Calculated properties

When O incorporated on the N sublattice (next to 3 Hf and 3 Zr) in trigonal HfZr2CN2 in P3m1, no. 156 (1 of 8 replaced) is calculated with GGA-PBEsol, the substitution energy is -1.45 eV.
When P incorporated on the Se sublattice (2-fold site) in hexagonal ordered Ba1.5Sr0.5H3NSe6 in P-6, no. 174 (1 of 12 replaced) is calculated with GGA-PBE, the substitution energy is 0.63 eV.
We ran PET-OMat-S (machine-learned potential) on As substituting for Ge in Mn2IrGe in F-43m (1 in 8) and found that its substitution energy is 0.66 eV.
When Li incorporated on the Zn sublattice in orthorhombic ZnGaAlO4 in Imma, no. 74 (1 of 4 replaced) is calculated with PET-OMat-S (machine-learned potential), the substitution energy is 0.72 eV.
We ran r²SCAN on Zn incorporated on the Al sublattice in rhombohedral MgScAlO4 in R3m, no. 160 (1 of 4 replaced) (remark: doubtful: it includes the strain energy of another functional's geometry) and found that its substitution energy is 5.89 eV.
We ran LDA on Sn incorporated on the As sublattice (site 1 of 2) in orthorhombic ordered Cu2Sb0.25As0.75 in Amm2, no. 38 (1 of 6 replaced) (remark: doubtful: it includes the strain energy of another functional's geometry) and found that its substitution energy is -0.03 eV.
We ran MACE-MPA-0 (machine-learned potential) on Bi incorporated on the As sublattice in tetragonal dimanganese arsenide (1 of 8 replaced) and found that its substitution energy is 2.11 eV.
When Cr incorporated on the Mn sublattice in perovskite rubidium trifluoromanganate (1 of 8 replaced) is calculated with GGA-PBEsol (remark: doubtful), the substitution energy is 0.48 eV.
When P incorporated on the Se sublattice in trigonal HfSn2S5Se in P3m1, no. 156 (1 of 4 replaced) is calculated with PBE+D3(BJ), the substitution energy is 1.72 eV.
We ran GGA-PBEsol on Ti substituting for W (site 2 of 2) in NbW2Mo2C5 in P3m1 (1 in 8) and found that its substitution energy is 0.44 eV.
We ran MACE-MPA-0 (machine-learned potential) on Ti incorporated on the Sc sublattice in hexagonal ScOs2 in P63/mmc, no. 194 (1 of 12 replaced) and found that its substitution energy is 0.59 eV.
When Pb substituting for Al (site 1 of 2) in AlF3 in Cmcm (1 in 6) is calculated with GGA-PBEsol (remark: doubtful), the substitution energy is 7.40 eV.
When B incorporated on the P sublattice (site 4 of 5) in trigonal TaWMo3P5 in P3m1, no. 156 (1 of 20 replaced) is calculated with PET-OMat-S (machine-learned potential), the substitution energy is 1.49 eV.
We ran GGA-PBEsol on Ba incorporated on the Na sublattice in rock-salt sodium fluoride (1 of 16 replaced) (remark: doubtful) and found that its substitution energy is 1.37 eV.
When Sb incorporated on the Se sublattice (site 3 of 4) in monoclinic ordered Hf0.5Ti0.5Se2 in Pc, no. 7 (1 of 16 replaced) is calculated with GGA-PBEsol, the substitution energy is 1.70 eV.
When Hf incorporated on the Ti sublattice in α2-trititanium aluminide (-2.25% (0001) epitaxial strain, dopant fraction 1/18) is calculated with MACE-MPA-0 (machine-learned potential), the substitution energy is 0.51 eV.